Computed values

With PBEsol, we obtain for an O_N center (site 2 of 3) in VTi3CN3 in No. 160 (1 out of 12) a substitution energy E_sub of -1.76 eV.
Calculations on a sheet of ReNbS4 in No. 2 (1 ML) with HSE06+D3(BJ) (remark: doubtful: this k-mesh is coarse for a metal) yield a CBM depth below vacuum of 5.70 eV.